Simulation summary

Task: estimate the r2SCAN shifted to the HSE06 gap result for α-tungsten trioxide [P4/ncc, tetragonal].
Answer: theoretical offset of the absorption onset above the band gap 0.36 eV, energy at which direct absorption first reaches 10 per micrometre 3.01 eV, absorption coefficient at 589 nm from direct transitions 0.00 per μm and ideal solar cell efficiency η (thickness L = 0.5 μm, direct absorption) 9.9 %

Task: estimate the r2SCAN shifted to the HSE06 gap result for InGa2N3 [Cc, monoclinic].
Answer: theoretical offset of the absorption onset above the band gap 0.03 eV, energy at which direct absorption first reaches 10 per micrometre 3.01 eV, absorption coefficient at 589 nm from direct transitions 3.9 per μm and ideal solar cell efficiency η (thickness L = 0.5 μm, direct absorption) 23.5 %

Task: estimate the r2SCAN shifted to the HSE06 gap result for AcMgTcO6 [P312, trigonal].
Answer: theoretical offset of the absorption onset above the band gap 0.40 eV, energy at which direct absorption first reaches 10 per micrometre 3.04 eV, absorption coefficient at 589 nm from direct transitions 0.00 per μm and ideal solar cell efficiency η (thickness L = 0.5 μm, direct absorption) 7.5 %

Task: estimate the r2SCAN+rVV10 shifted to the HSE06 gap result for CaAgScTe3 [Cmcm, orthorhombic].
Answer: theoretical offset of the absorption onset above the band gap 0.22 eV, energy at which direct absorption first reaches 10 per micrometre 2.09 eV, absorption coefficient at 589 nm from direct transitions 10 per μm and ideal solar cell efficiency η (thickness L = 0.5 μm, direct absorption) 24.5 %

Task: estimate the r2SCAN shifted to the HSE06 gap result for Li3OsCl8 [C222, orthorhombic].
Answer: theoretical offset of the absorption onset above the band gap 0.04 eV, energy at which direct absorption first reaches 10 per micrometre 1.89 eV, absorption coefficient at 589 nm from direct transitions 13 per μm and ideal solar cell efficiency η (thickness L = 0.5 μm, direct absorption) 29.3 %

Q: What does r2SCAN+rVV10 shifted to the HSE06 gap give for NaEuCl4 [P2/c, monoclinic]?
A: The theoretical offset of the absorption onset above the band gap is 0.11 eV, the energy at which direct absorption first reaches 10 per micrometre is 2.21 eV, the absorption coefficient at 589 nm from direct transitions is 2.8 per μm and the ideal solar cell efficiency η (thickness L = 0.5 μm, direct absorption) is 20.9 %.

Task: estimate the r2SCAN+rVV10 shifted to the HSE06 gap result for RbLi2AsSe4 [I-42m, tetragonal].
Answer: theoretical offset of the absorption onset above the band gap 0.82 eV, energy at which direct absorption first reaches 10 per micrometre 3.23 eV, absorption coefficient at 589 nm from direct transitions 0.051 per μm and ideal solar cell efficiency η (thickness L = 0.5 μm, direct absorption) 8.3 %

Q: What does r2SCAN+U shifted to the HSE06 gap give for MgMn5O7F [R3m, rhombohedral]?
A: The theoretical offset of the absorption onset above the band gap is 0.11 eV, the energy at which direct absorption first reaches 10 per micrometre is 3.05 eV, the absorption coefficient at 589 nm from direct transitions is 0.00 per μm and the ideal solar cell efficiency η (thickness L = 0.5 μm, direct absorption) is 10.2 %.

Q: What does r2SCAN shifted to the HSE06 gap give for CaLu2S4 [Pnma, orthorhombic]?
A: The theoretical offset of the absorption onset above the band gap is 0.86 eV, the energy at which direct absorption first reaches 10 per micrometre is 3.98 eV, the absorption coefficient at 589 nm from direct transitions is 0.00 per μm and the ideal solar cell efficiency η (thickness L = 0.5 μm, direct absorption) is 2.8 %.

Task: estimate the r2SCAN+rVV10 shifted to the HSE06 gap result for CsAuNpTe3 [Cmcm, orthorhombic].
Answer: theoretical offset of the absorption onset above the band gap 0.45 eV, energy at which direct absorption first reaches 10 per micrometre 1.64 eV, absorption coefficient at 589 nm from direct transitions 17 per μm and ideal solar cell efficiency η (thickness L = 0.5 μm, direct absorption) 20.5 %

Q: What does r2SCAN shifted to the HSE06 gap give for Li4Sn3S8 [R-3m]?
A: The theoretical offset of the absorption onset above the band gap is 0.71 eV, the energy at which direct absorption first reaches 10 per micrometre is 3.45 eV, the absorption coefficient at 589 nm from direct transitions is 0.058 per μm and the ideal solar cell efficiency η (thickness L = 0.5 μm, direct absorption) is 10.0 %.

Task: estimate the r2SCAN+rVV10 shifted to the HSE06 gap result for Zn2SnSe4 [I-42m, tetragonal].
Answer: theoretical offset of the absorption onset above the band gap 0.05 eV, energy at which direct absorption first reaches 10 per micrometre 2.71 eV, absorption coefficient at 589 nm from direct transitions 2.9 per μm and ideal solar cell efficiency η (thickness L = 0.5 μm, direct absorption) 22.1 %

Task: estimate the r2SCAN+rVV10 shifted to the HSE06 gap result for Ac2GeI2 [P-3m1, trigonal].
Answer: theoretical offset of the absorption onset above the band gap 0.03 eV, energy at which direct absorption first reaches 10 per micrometre 0.94 eV, absorption coefficient at 589 nm from direct transitions 20 per μm and ideal solar cell efficiency η (thickness L = 0.5 μm, direct absorption) 25.7 %

Task: estimate the r2SCAN+rVV10 shifted to the HSE06 gap result for C7H7CeN2O8 [P-1, triclinic].
Answer: theoretical offset of the absorption onset above the band gap 0.02 eV, energy at which direct absorption first reaches 10 per micrometre 2.28 eV, absorption coefficient at 589 nm from direct transitions 0.00 per μm and ideal solar cell efficiency η (thickness L = 0.5 μm, direct absorption) 12.0 %

Q: What does r2SCAN+rVV10 shifted to the HSE06 gap give for Ca2SnTe3 [P-3m1, trigonal]?
A: The theoretical offset of the absorption onset above the band gap is 0.30 eV, the energy at which direct absorption first reaches 10 per micrometre is 2.39 eV, the absorption coefficient at 589 nm from direct transitions is 1.8 per μm and the ideal solar cell efficiency η (thickness L = 0.5 μm, direct absorption) is 20.2 %.

Q: What does r2SCAN+rVV10 shifted to the HSE06 gap give for Na2CeAs2 [P-3m1, trigonal]?
A: The theoretical offset of the absorption onset above the band gap is 0.46 eV, the energy at which direct absorption first reaches 10 per micrometre is 1.70 eV, the absorption coefficient at 589 nm from direct transitions is 22 per μm and the ideal solar cell efficiency η (thickness L = 0.5 μm, direct absorption) is 19.8 %.

Task: estimate the r2SCAN+U shifted to the HSE06 gap result for Sr4Ti3MoO12 [C2/m, monoclinic].
Answer: theoretical offset of the absorption onset above the band gap 1.09 eV, energy at which direct absorption first reaches 10 per micrometre 2.07 eV, absorption coefficient at 589 nm from direct transitions 19 per μm and ideal solar cell efficiency η (thickness L = 0.5 μm, direct absorption) 8.9 %

Q: What does r2SCAN shifted to the HSE06 gap give for AgCrSnSe4 [Imma]?
A: The theoretical offset of the absorption onset above the band gap is 0.07 eV, the energy at which direct absorption first reaches 10 per micrometre is 1.86 eV, the absorption coefficient at 589 nm from direct transitions is 19 per μm and the ideal solar cell efficiency η (thickness L = 0.5 μm, direct absorption) is 19.8 %.

Q: What does r2SCAN+rVV10 shifted to the HSE06 gap give for CsBa2US5 [Immm, orthorhombic]?
A: The theoretical offset of the absorption onset above the band gap is 0.29 eV, the energy at which direct absorption first reaches 10 per micrometre is 2.99 eV, the absorption coefficient at 589 nm from direct transitions is 0.00 per μm and the ideal solar cell efficiency η (thickness L = 0.5 μm, direct absorption) is 10.8 %.

Task: estimate the r2SCAN shifted to the HSE06 gap result for PbNpBO6 [C2, monoclinic].
Answer: theoretical offset of the absorption onset above the band gap 0.20 eV, energy at which direct absorption first reaches 10 per micrometre 2.83 eV, absorption coefficient at 589 nm from direct transitions 0.42 per μm and ideal solar cell efficiency η (thickness L = 0.5 μm, direct absorption) 17.3 %

Q: What does r2SCAN+rVV10 shifted to the HSE06 gap give for Cu2InGaTe2Se2 [C2]?
A: The theoretical offset of the absorption onset above the band gap is 0.05 eV, the energy at which direct absorption first reaches 10 per micrometre is 2.12 eV, the absorption coefficient at 589 nm from direct transitions is 9.7 per μm and the ideal solar cell efficiency η (thickness L = 0.5 μm, direct absorption) is 29.5 %.

Task: estimate the r2SCAN+rVV10 shifted to the HSE06 gap result for Ba2PmPaAs4 [P2/m, monoclinic] (remark: 4f levels left out).
Answer: theoretical offset of the absorption onset above the band gap 0.25 eV, energy at which direct absorption first reaches 10 per micrometre 1.24 eV, absorption coefficient at 589 nm from direct transitions 36 per μm and ideal solar cell efficiency η (thickness L = 0.5 μm, direct absorption) 8.4 %

Task: estimate the r2SCAN shifted to the HSE06 gap result for Ag3ClF4 [Cc, monoclinic].
Answer: theoretical offset of the absorption onset above the band gap 0.12 eV, energy at which direct absorption first reaches 10 per micrometre 0.95 eV, absorption coefficient at 589 nm from direct transitions 34 per μm and ideal solar cell efficiency η (thickness L = 0.5 μm, direct absorption) 22.4 %

Q: What does r2SCAN+rVV10 shifted to the HSE06 gap give for C15H13NiS4 [P-1, triclinic]?
A: The theoretical offset of the absorption onset above the band gap is 0.03 eV, the energy at which direct absorption first reaches 10 per micrometre is 1.81 eV, the absorption coefficient at 589 nm from direct transitions is 0.024 per μm and the ideal solar cell efficiency η (thickness L = 0.5 μm, direct absorption) is 12.1 %.